reaction AlCpI* → Al(Cp)* + I* on Al/Cu-terminated θ-CuAl2(101) by RPBE//rev-vdW-DF2 (remark: the top lies below the separated reactants or products) -> activation barrier relative to the adsorbed reactant -0.01 eV
SiCl2SiCl3* → SiCl3* + SiCl2* on the Si-terminated HfSi(210) surface (b < c < a) by rev-vdW-DF2 (remark: this method missed its lab check; the saddle is mainly another motion than the bond's breaking; further bonds break past the saddle) -> activation barrier relative to the adsorbed reactant 0.82 eV
H2* dissociation to 2 H* on NiAl(110) (Al/Ni termination, 8.5 CH3/nm² precoverage), in-plane cell area 0.94 nm² by r2SCAN+rVV10//rev-vdW-DF2 (remark: the same calculation in rev-vdW-DF2 missed its lab check on clean surfaces' barriers; DFT didn't follow the whole path) -> activation barrier relative to the adsorbed reactant 0.89 eV, reverse barrier referenced to the products adsorbed separately 1.40 eV, energy of the activated complex relative to the reactant in the gas phase 0.84 eV
the reaction BH2OC(CH3)(CHC(CH3)(O))* → acac* + BH2* on Ru(0001), acac: acetylacetonate by rev-vdW-DF2 (remark: this method missed its lab check; a lower, chelated state may have been missed) -> activation barrier relative to the adsorbed reactant 1.01 eV
the reaction Si3H8* → SiH3SiHSiH3* + H* on Si-terminated tetragonal MoSi2(112) precovered with 1.8 C6H6 per nm², 1.65 nm² cell by rev-vdW-DF2 (remark: this method missed its lab check on clean surfaces' barriers) -> activation barrier relative to the adsorbed reactant 0.63 eV, energy of the activated complex relative to the reactant in the gas phase -0.06 eV
CHCHCCHCHCHO* → CHCHCCHCHCO* + H* on Rh(100) by r2SCAN+rVV10//rev-vdW-DF2 (remark: the same calculation in rev-vdW-DF2 missed its lab check) -> activation barrier relative to the adsorbed reactant 0.24 eV
IrF6* → IrF5* + F* on Ir(111) precovered with 7.8 O/nm², in-plane cell area 1.03 nm² by r2SCAN+rVV10//rev-vdW-DF2 (remark: the same calculation in rev-vdW-DF2 missed its lab check on clean surfaces' barriers) -> activation barrier relative to the adsorbed reactant 1.02 eV, energy of the activated complex relative to the reactant in the gas phase -1.12 eV, ΔEa,app (covered − clean), with gas-phase reference states 1.63 eV
elementary step Al(CH3)Cl2* + * → AlCl2* + CH3* on Al-terminated Ni2Al3(10-11) by rev-vdW-DF2 (remark: this method missed its lab check) -> activation barrier relative to the adsorbed reactant 0.65 eV, energy of the activated complex relative to the reactant in the gas phase -1.71 eV
reaction Ni(EtCp)2* → Ni(cyclo[C(CHCH3)CHCHCHCH])(EtCp)* + H* on Ni/Si-terminated NiSi(111) precovered with 7.8 Ni per nm², in-plane cell area 1.54 nm² by r2SCAN+rVV10//rev-vdW-DF2 (remark: the same calculation in rev-vdW-DF2 missed its lab check on clean surfaces' barriers; an adsorbate's ring lies on the surface, and has nearly left its metal) -> activation barrier relative to the adsorbed reactant 1.05 eV
CHNC(a) → CH(a) + CN(a), CoSi2(110), Co/Si termination by RPBE//rev-vdW-DF2 -> activation barrier relative to the adsorbed reactant 1.08 eV
transfer of the acetylacetonate ligand from adsorbed Al(N(CH3)2)2(acac) to the Al/Ru-terminated RuAl(110) surface to leave adsorbed Al(N(CH3)2)2, acac: acetylacetonate by RPBE//rev-vdW-DF2 (remark: the reactant is unbound in this method, so this means little) -> activation barrier relative to the adsorbed reactant 0.49 eV
Mo((CH3)3CN)2(N(CH3)2)2* → Mo((CH3)3CN)2(N(CH3)2)* + N(CH3)2* on Mo(110) with 9.1 CO/nm² preadsorbed, in-plane cell area 1.75 nm² by RPBE//rev-vdW-DF2 (remark: the reactant is unbound in this method, so this means little; the top lies below the separated reactants or products) -> activation barrier relative to the adsorbed reactant -0.13 eV
the reaction SiH2I2* → SiH2I* + I* on Si-terminated Mo3Si(110) precovered with 14.8 F per nm², 1.35 nm² cell by r2SCAN+rVV10//rev-vdW-DF2 (remark: the same calculation in rev-vdW-DF2 missed its lab check on clean surfaces' barriers; the surface itself rearranges; the layer rearranges into a lower form than its reference; an adsorbed state may be short-lived; it may split as it lands; the layer has a lower arrangement that the search missed; counts from the reactant's rearranged layer; the top may be too high, as its layer is in a higher form than the reactant's; may include a further rebuilding of the surface; only an estimate, as no saddle converged) -> activation barrier relative to the adsorbed reactant 2.22 eV
elementary step CHCHCHCHC* → CHCHCHC* + CH* over Al/Cu-terminated η2-CuAl(001) with lattice axes ordered b < c < a by optB88-vdW//rev-vdW-DF2 (remark: the same calculation in rev-vdW-DF2 missed its lab check) -> activation barrier relative to the adsorbed reactant 1.42 eV
the reaction SiH3Cl* → SiH3* + Cl* on Si-terminated PtSi(011) (axes b < a < c) precovered with 5.1 F per nm², 1.58 nm² cell by rev-vdW-DF2 (remark: this method missed its lab check on clean surfaces' barriers) -> activation barrier relative to the adsorbed reactant 1.39 eV, energy of the activated complex relative to the reactant in the gas phase 1.05 eV, ΔEa,app (covered − clean), with gas-phase reference states 0.93 eV
elementary step CH2CH(CH)O* + * → CH2CHO* + CH* on Pt(111) by r2SCAN+rVV10//rev-vdW-DF2 (remark: the same calculation in rev-vdW-DF2 missed its lab check) -> activation barrier relative to the adsorbed reactant 0.53 eV
the reaction Al(C2H5)2F* → Al(C2H5)F* + C2H5* on Al-terminated D023-ZrAl3(110) by optB88-vdW//rev-vdW-DF2 (remark: the same calculation in rev-vdW-DF2 missed its lab check) -> activation barrier relative to the adsorbed reactant 0.00 eV, energy of the activated complex relative to the reactant in the gas phase -1.69 eV
SiFN(CH3)2_ad → N(CH3)2_ad + SiF_ad on ZrSi2(021) (Si-term., c < a < b) by rev-vdW-DF2 (remark: this method missed its lab check) -> activation barrier relative to the adsorbed reactant 0.51 eV
C54-TiSi2(111) surface step TiI4(a) → TiI3(a) + I(a) (Si-terminated, 8.8 CH3/nm² preadsorbed), in-plane cell area 1.36 nm² by optB88-vdW//rev-vdW-DF2 (remark: the same calculation in rev-vdW-DF2 missed its lab check on clean surfaces' barriers; the surface itself rearranges; the layer rearranges into a higher form than its reference, and a lower one may exist; may include a further rebuilding of the surface) -> activation barrier relative to the adsorbed reactant 1.58 eV, energy of the activated complex relative to the reactant in the gas phase 0.78 eV